HISS + transition-state theory with a kT/h prefactor predicts that an O dangling bond (backed by one Si) near the interface of SiO2 on Si(001) (model 2) (3.4 Å into the amorphous SiO2 from interface 2, total charge 0, reaction: O-H + H′2 → O-H′ + HH′) (remark: one path at one site in one model; the same calculation in HSE06 missed its lab check) has a lg(kf/s⁻¹), ZPE-corrected, at 125 °C of -21.4, a lg(kf/s⁻¹), ZPE-corrected, at 400 °C of -7.2, a zero-point-corrected log10 of the reverse reaction rate in s⁻¹ at 125 °C of -21.7 and a zero-point-corrected log10 of the reverse reaction rate in s⁻¹ at 400 °C of -7.3.
RPBE + transition-state theory with a kT/h prefactor gives an O vacancy near the interface of SiO2 on Si-strained Si0.75Ge0.25(001) (5.7 Å into the amorphous SiO2 from interface 1, total charge 0, reaction: Si-Si + H2O → Si-OH + H-Si) (remark: one path at one site in one model; not checked against measurements) a lg(kf/s⁻¹), ZPE-corrected, at 125 °C of -12.5, a lg(kf/s⁻¹), ZPE-corrected, at 400 °C of -1.9, a zero-point-corrected log10 of the reverse reaction rate in s⁻¹ at 125 °C of -23.5 and a zero-point-corrected log10 of the reverse reaction rate in s⁻¹ at 400 °C of -8.4.
r2SCAN + transition-state theory with a kT/h prefactor gives a near-interface dangling-bond defect on a C atom bonded to three Si atoms, in SiO2 on the polar (0001)/(000-1) surfaces of 4H-SiC (0.8 Å into the 4H-SiC from interface 2, the C face, (000-1), of 4H-SiC against SiO2, total charge 0, reaction: C-H + HCl → C-Cl + H2) (remark: one path at one site in one model; not checked against measurements) a lg(kf/s⁻¹), ZPE-corrected, at 125 °C of -64.5, a lg(kf/s⁻¹), ZPE-corrected, at 400 °C of -32.6, a zero-point-corrected log10 of the reverse reaction rate in s⁻¹ at 125 °C of -36.0 and a zero-point-corrected log10 of the reverse reaction rate in s⁻¹ at 400 °C of -15.8.
RPBE + transition-state theory with a kT/h prefactor predicts that a regular Al-O bond near the interface of Al2O3 on As-terminated In0.5Ga0.5As(001) (1.0 Å into the amorphous Al2O3 from interface 1, the upper As-terminated (001) face of In0.5Ga0.5As against Al2O3, total charge 0, reaction: Al-O + H2 → Al-H + H-O) (remark: one path at one site in one model; the bonds that change differ from those named; not checked against measurements) has a lg(kf/s⁻¹), ZPE-corrected, at 125 °C of -15.6, a lg(kf/s⁻¹), ZPE-corrected, at 400 °C of -3.7, a zero-point-corrected log10 of the reverse reaction rate in s⁻¹ at 125 °C of 9.9 and a zero-point-corrected log10 of the reverse reaction rate in s⁻¹ at 400 °C of 11.4.
HISS + transition-state theory with a kT/h prefactor gives a Si-centred dangling bond with mixed Si₂Ge back-bonding near SiO2 on Si-strained Si0.5Ge0.5(001) (0.8 Å into the Si0.5Ge0.5 from interface 2, total charge 0, reaction: Si• + H2O → Si-OH + H) (remark: one path at one site in one model; the bonds that change differ from those named; the released atom ends up bonded, not free; an end point may not be fully relaxed; not checked against measurements) a lg(kf/s⁻¹), ZPE-corrected, at 125 °C of 0.4, a lg(kf/s⁻¹), ZPE-corrected, at 400 °C of 5.7, a zero-point-corrected log10 of the reverse reaction rate in s⁻¹ at 125 °C of -7.0 and a zero-point-corrected log10 of the reverse reaction rate in s⁻¹ at 400 °C of 1.4.
HSE06 + transition-state theory with a kT/h prefactor predicts that an Ga3≡N• dangling bond near the Si3N4/polar GaN interfaces (0.9 Å into the GaN from interface 2, the N face, (000-1), of GaN against Si3N4, total charge 0, reaction: N• + H2 → N-H + H) (remark: one path at one site in one model; the released atom ends up bonded, not free; an end point may not be fully relaxed; more than one step, with one saddle converged; not checked against measurements) has a lg(kf/s⁻¹), ZPE-corrected, at 125 °C of 10.6 and a lg(kf/s⁻¹), ZPE-corrected, at 400 °C of 11.8.
HISS + transition-state theory with a kT/h prefactor predicts that an O vacancy near the interface of amorphous HfO2 on amorphous InGaZnO4 (5.7 Å into the amorphous HfO2 from interface 1, total charge +2, reaction: H in the O vacancy + H on a nearby anion → the vacancy + H2) (remark: one path at one site in one model; the reactants have a lower arrangement; not checked against measurements) has a lg(kf/s⁻¹), ZPE-corrected, at 125 °C of 6.8 and a lg(kf/s⁻¹), ZPE-corrected, at 400 °C of 9.5.
HISS + transition-state theory with a kT/h prefactor predicts that a •Si≡Si_3 centre near the interface of Si(001)/SiO2/HfO2 (0.4 Å into the Si from interface 1, the upper (001) face of Si against SiO2, total charge 0, reaction: Si-H → bare Si + H in a nearby bond) (remark: one path at one site in one model; the same calculation in HSE06 missed its lab check) has a lg(kf/s⁻¹), ZPE-corrected, at 125 °C of -21.8 and a lg(kf/s⁻¹), ZPE-corrected, at 400 °C of -7.4.
HISS + transition-state theory with a kT/h prefactor gives near-interfacial V_O in an amorphous HfO2/SiO2 bilayer, both layers amorphous (2.0 Å into the amorphous HfO2 from interface 1, total charge 0, reaction: among the atoms of the O vacancy + H2, a step that breaks Hf-H, Hf-O, Hf-H, Hf-O, Hf-O and Hf-H and forms Hf-O, Hf-H, Hf-O, Hf-O, Hf-O, Hf-O, Hf-H, Hf-H and O-Si) (remark: one path at one site in one model; a more direct path may be much lower; may include a change elsewhere in the stack; the start differs between HSE06 and r2SCAN; not checked against measurements) a lg(kf/s⁻¹), ZPE-corrected, at 125 °C of 9.5 and a lg(kf/s⁻¹), ZPE-corrected, at 400 °C of 11.1.
HSE06 + transition-state theory with a kT/h prefactor gives a Si dangling bond (backed by three Si, a centre of the Pb family) near the interface of Si2N2O on (001)-oriented Si (0.8 Å into the Si from interface 1, total charge 0, reaction: Si• + H2 → Si-H + H) (remark: one path at one site in one model; the released atom ends up bonded, not free; an end point may not be fully relaxed; this method missed its lab check) a lg(kf/s⁻¹), ZPE-corrected, at 125 °C of 2.6 and a lg(kf/s⁻¹), ZPE-corrected, at 400 °C of 7.0.
HSE06 + transition-state theory with a kT/h prefactor predicts that regular network O atom close to the interface of amorphous Al2O3 on amorphous InGaZnO4 (6.6 Å into the amorphous InGaZnO4 from interface 2, total charge +1, reaction: O-H → H on another O, sought towards the channel's middle) (remark: one path at one site in one model; may include a change elsewhere in the stack; not checked against measurements) has a lg(kf/s⁻¹), ZPE-corrected, at 125 °C of -2.7 and a lg(kf/s⁻¹), ZPE-corrected, at 400 °C of 3.9.
HSE06 + transition-state theory with a kT/h prefactor predicts that near-interfacial V_O in an amorphous HfO2/In2O3 bilayer, both layers amorphous (0.3 Å into the amorphous In2O3 from interface 2, total charge +1, reaction: H in the O vacancy → the vacancy + H on a nearby anion) (remark: one path at one site in one model; not checked against measurements) has a lg(kf/s⁻¹), ZPE-corrected, at 125 °C of -4.4 and a lg(kf/s⁻¹), ZPE-corrected, at 400 °C of 2.9.
r2SCAN + transition-state theory with a kT/h prefactor predicts that a regular Ge-Ge bond near the interface of GeO2 on Ge(001) (1.1 Å into the Ge from interface 1, total charge 0, reaction: Ge-Ge + H2O → Ge-OH + H-Ge) (remark: one path at one site in one model; an end point may not be fully relaxed; not checked against measurements) has a lg(kf/s⁻¹), ZPE-corrected, at 125 °C of -16.7, a lg(kf/s⁻¹), ZPE-corrected, at 400 °C of -4.4, a zero-point-corrected log10 of the reverse reaction rate in s⁻¹ at 125 °C of 1.2 and a zero-point-corrected log10 of the reverse reaction rate in s⁻¹ at 400 °C of 6.2.
HSE06 + transition-state theory with a kT/h prefactor predicts that an O vacancy near the interface of amorphous SiO2 on amorphous InGaZnO4 (model 2) (1.2 Å into the amorphous InGaZnO4 from interface 1, total charge 0, reaction: the O vacancy + H2 → 2 H on its cations) (remark: one path at one site in one model; an end point may not be fully relaxed; not checked against measurements) has a lg(kf/s⁻¹), ZPE-corrected, at 125 °C of -0.2 and a lg(kf/s⁻¹), ZPE-corrected, at 400 °C of 5.4.
r2SCAN+rVV10 + transition-state theory with a kT/h prefactor predicts that a missing oxygen atom near the interface of o-Hf0.5Zr0.5O2(100) on a-SiO2 (1.8 Å into the amorphous SiO2 from interface 1, total charge 0, reaction: Si-Si + H2O → Si-OH + H-Si) (remark: one path at one site in one model; the bonds that change differ from those named; not checked against measurements) has a lg(kf/s⁻¹), ZPE-corrected, at 125 °C of -12.6, a lg(kf/s⁻¹), ZPE-corrected, at 400 °C of -2.0, a zero-point-corrected log10 of the reverse reaction rate in s⁻¹ at 125 °C of -8.8 and a zero-point-corrected log10 of the reverse reaction rate in s⁻¹ at 400 °C of 0.3.
HISS + transition-state theory with a kT/h prefactor gives a near-interface Si dangling bond with two Si and one Ge back-bonds in the HfO2/SiO2/Si-strained Si0.75Ge0.25(001) stack (0.4 Å into the Si0.75Ge0.25 from interface 1, the upper (001) face of Si0.75Ge0.25 against SiO2, total charge 0, reaction: among the atoms of Si• + HF, a step that breaks Ge-Si, Hf-F and O-H and forms Si-F and Si-H) (remark: one path at one site in one model; a more direct path may be much lower; not checked against measurements) a lg(kf/s⁻¹), ZPE-corrected, at 125 °C of -25.7, a lg(kf/s⁻¹), ZPE-corrected, at 400 °C of -9.7, a zero-point-corrected log10 of the reverse reaction rate in s⁻¹ at 125 °C of -14.3 and a zero-point-corrected log10 of the reverse reaction rate in s⁻¹ at 400 °C of -2.9.
r2SCAN + transition-state theory with a kT/h prefactor predicts that an O vacancy near the interface of amorphous Al2O3 on amorphous InGa3Zn2O8 (1.1 Å into the amorphous InGa3Zn2O8 from interface 1, total charge 0, reaction: the O vacancy + H2 → 2 H on its cations) (remark: one path at one site in one model; not checked against measurements) has a lg(kf/s⁻¹), ZPE-corrected, at 125 °C of 7.2, a lg(kf/s⁻¹), ZPE-corrected, at 400 °C of 9.8, a zero-point-corrected log10 of the reverse reaction rate in s⁻¹ at 125 °C of -3.7 and a zero-point-corrected log10 of the reverse reaction rate in s⁻¹ at 400 °C of 3.3.
HISS + transition-state theory with a kT/h prefactor predicts that near-interfacial V_O in an amorphous HfO2/InGa3Zn2O8 bilayer, both layers amorphous (2.0 Å into the amorphous HfO2 from interface 2, total charge +2, reaction: H in the O vacancy + H on a nearby anion → the vacancy + H2) (remark: one path at one site in one model; the reactants have a lower arrangement; not checked against measurements) has a lg(kf/s⁻¹), ZPE-corrected, at 125 °C of 1.4 and a lg(kf/s⁻¹), ZPE-corrected, at 400 °C of 6.3.
r2SCAN + transition-state theory with a kT/h prefactor gives an O vacancy near the interface of a-Al2O3 on In2O3(001) in the bixbyite (Ia-3) structure (5.2 Å into the amorphous Al2O3 from interface 1, total charge 0, reaction: the O vacancy + H2 → 2 H on its cations) (remark: one path at one site in one model; not checked against measurements) a lg(kf/s⁻¹), ZPE-corrected, at 125 °C of 3.1, a lg(kf/s⁻¹), ZPE-corrected, at 400 °C of 7.3, a zero-point-corrected log10 of the reverse reaction rate in s⁻¹ at 125 °C of -16.0 and a zero-point-corrected log10 of the reverse reaction rate in s⁻¹ at 400 °C of -4.0.
HISS + transition-state theory with a kT/h prefactor predicts that near-interfacial V_O in an amorphous HfO2/InGaZn4O7 bilayer, both layers amorphous (6.6 Å into the amorphous InGaZn4O7 from interface 2, total charge +2, reaction: H in the O vacancy + H on a nearby anion → the vacancy + H2) (remark: one path at one site in one model; not checked against measurements) has a lg(kf/s⁻¹), ZPE-corrected, at 125 °C of -8.7, a lg(kf/s⁻¹), ZPE-corrected, at 400 °C of 0.4, a zero-point-corrected log10 of the reverse reaction rate in s⁻¹ at 125 °C of 1.8 and a zero-point-corrected log10 of the reverse reaction rate in s⁻¹ at 400 °C of 6.6.
LC-ωPBE + transition-state theory with a kT/h prefactor predicts that a Si dangling bond (backed by three Si, a model of the Pb1 centre) near the interface of Si4O5N2 on (001)-oriented Si (1.0 Å into the Si from interface 2, total charge 0, reaction: Si• + H2 → Si-H + H) (remark: one path at one site in one model; the released atom ends up bonded, not free; the same calculation in HSE06 missed its lab check) has a lg(kf/s⁻¹), ZPE-corrected, at 125 °C of 0.2, a lg(kf/s⁻¹), ZPE-corrected, at 400 °C of 5.6, a zero-point-corrected log10 of the reverse reaction rate in s⁻¹ at 125 °C of 6.8 and a zero-point-corrected log10 of the reverse reaction rate in s⁻¹ at 400 °C of 9.5.